DFT results

orthorhombic strontium zirconium selenide [Pnma, orthorhombic] (T = 300 K) was studied in r2SCAN+rVV10, where its median mean free path of heat-carrying phonons equals 9.7 nm, its median velocity of the phonons responsible for heat conduction equals 1.9 km/s and its median phonon lifetime (heat-carrying modes) equals 5.2 ps.

rhombohedral RbRa$_{2}$Ni$_{2}$F$_{9}$ [R3m, rhombohedral] (T = 300 K) was studied in r2SCAN+U, where its median mean free path of heat-carrying phonons equals 18 nm, its median velocity of the phonons responsible for heat conduction equals 2.0 km/s and its median phonon lifetime (heat-carrying modes) equals 7.7 ps.

monoclinic gallium orthoniobate [C2/m, monoclinic] (T = 600 K) was studied in r2SCAN meta-GGA, where its median mean free path of heat-carrying phonons equals 19 nm, its median velocity of the phonons responsible for heat conduction equals 3.3 km/s and its median phonon lifetime (heat-carrying modes) equals 4.8 ps.

Within r2SCAN+rVV10, cubic Na$_{8}$SnSb$_{4}$ [Fd-3m, cubic] (T = 300 K) is found to have a median mean free path of heat-carrying phonons of 29 nm, a median velocity of the phonons responsible for heat conduction of 1.6 km/s and a median phonon lifetime (heat-carrying modes) of 14 ps.

Within r2SCAN meta-GGA, hexagonal Ti$_{4}$SiN$_{3}$ [P6$_{3}$/mmc, hexagonal] (T = 300 K) is found to have a median mean free path of heat-carrying phonons of 39 nm, a median velocity of the phonons responsible for heat conduction of 4.2 km/s and a median phonon lifetime (heat-carrying modes) of 9.3 ps.

Within r2SCAN meta-GGA, pyrochlore ytterbium digermanate (T = 600 K) is found to have a median mean free path of heat-carrying phonons of 24 nm, a median velocity of the phonons responsible for heat conduction of 3.4 km/s and a median phonon lifetime (heat-carrying modes) of 7.6 ps.

half-Heusler ZrPtSn (T = 600 K) was studied in r2SCAN meta-GGA, where its median mean free path of heat-carrying phonons equals 30 nm, its median velocity of the phonons responsible for heat conduction equals 2.2 km/s and its median phonon lifetime (heat-carrying modes) equals 12 ps.

defect chalcopyrite cadmium selenogallate (T = 600 K) was studied in r2SCAN+rVV10, where its median mean free path of heat-carrying phonons equals 42 nm, its median velocity of the phonons responsible for heat conduction equals 1.9 km/s and its median phonon lifetime (heat-carrying modes) equals 18 ps.

Within r2SCAN+U, orthorhombic lutetium manganite (T = 600 K) is found to have a median mean free path of heat-carrying phonons of 6.4 nm, a median velocity of the phonons responsible for heat conduction of 2.6 km/s and a median phonon lifetime (heat-carrying modes) of 2.7 ps.

rhombohedral Ge$_{2}$Se$_{3}$ [R-3m, rhombohedral] (T = 300 K) was studied in r2SCAN+rVV10, where its median mean free path of heat-carrying phonons equals 9.4 nm, its median velocity of the phonons responsible for heat conduction equals 2.0 km/s and its median phonon lifetime (heat-carrying modes) equals 4.5 ps.

rhombohedral YBiSe$_{3}$ [R3m, rhombohedral] (T = 600 K) was studied in r2SCAN+rVV10, where its median mean free path of heat-carrying phonons equals 20 nm, its median velocity of the phonons responsible for heat conduction equals 1.7 km/s and its median phonon lifetime (heat-carrying modes) equals 9.8 ps.

Within r2SCAN+U, Zn2MnTeO6 [C2/c] (at 600 K) is found to have a median mean free path of heat-carrying phonons of 45 nm, a median velocity of the phonons responsible for heat conduction of 2.9 km/s and a median phonon lifetime (heat-carrying modes) of 11 ps.

Within r2SCAN+U, GaMoO4 [I41md] (at 300 K) is found to have a median mean free path of heat-carrying phonons of 40 nm, a median velocity of the phonons responsible for heat conduction of 3.7 km/s and a median phonon lifetime (heat-carrying modes) of 9.3 ps.

Within r2SCAN+rVV10, tetragonal AgCuZnGeTe$_{4}$ [I-4, tetragonal] (T = 300 K) is found to have a median mean free path of heat-carrying phonons of 81 nm, a median velocity of the phonons responsible for heat conduction of 1.8 km/s and a median phonon lifetime (heat-carrying modes) of 44 ps.

cubic ordered In$_{0.875}$Al$_{0.125}$As [F-43m, cubic] (T = 300 K) was studied in r2SCAN+rVV10, where its median mean free path of heat-carrying phonons equals 290 nm, its median velocity of the phonons responsible for heat conduction equals 2.0 km/s and its median phonon lifetime (heat-carrying modes) equals 150 ps.

Within r2SCAN+rVV10, tetragonal RbCaAs [P4/nmm, tetragonal] (T = 300 K) is found to have a median mean free path of heat-carrying phonons of 5.6 nm, a median velocity of the phonons responsible for heat conduction of 1.8 km/s and a median phonon lifetime (heat-carrying modes) of 3.7 ps.